| formula | space group | case | functional | remark | result |
|---|---|---|---|---|---|
| Th2Cu | - | (101) slab, about 9 Å thick, with Ag for the outermost Cu | DFT (r2SCAN) | - | electronic density of states near the Fermi level (within about 0.2 eV) 1.225 states/eV per atom |
| ordered Ta0.5Nb0.5P | Pmm2 | S(P) (next to 2 Nb and 4 Ta), 6.25% S | DFT (PBEsol) | doubtful: the average over energy may be far from the value at the Fermi level itself, and can even change the other way | electronic density of states near the Fermi level (within about 0.4 eV) 0.200 states/eV per atom |
| CsMnSb | P4/nmm | neutral B interstitial, 24-atom cell | DFT (PBEsol) | doubtful | net spin magnetic moment per cell 0.002 μ_B; highest spin moment of any atom 3.737 μ_B |
| (110)-oriented zinc blende Si0.5Ge0.5 surface | - | 6.0 Å film, hydrogen-capped | RPBE | - | VBM depth below vacuum 4.71 eV |
| Cu2AlGaSe4 | I-4 | Ga(Al)^0, 40-atom cell, from the pure elements | DFT (PBE) | - | formation energy 0.59 eV |
| YMnAl | - | (100) slab, about 10 Å thick (on the ordered crystal's own axes), with Ga for the outermost Al | DFT (PBEsol) | - | mean nearest-neighbour distance 2.587 Å; thickness d from the bottommost to the topmost atom 8.367 Å; minimum distance d_min from a substitution site to any atom in the rest of the slab 2.472 Å |
| CsKAgInCl6 | F-43m | - | hybrid DFT (HSE06) | doubtful: it includes the strain energy of another functional's geometry | mixing energy relative to Cs2AgInCl6 and K2AgInCl6 in the Fm-3m structure 1.233 meV/atom |
| Na2NiO2 | Immm | Na(Ni)^0, 35-atom cell | r2SCAN+rVV10 | - | net spin magnetic moment per cell 1 μ_B; highest spin moment of any atom 0.208 μ_B |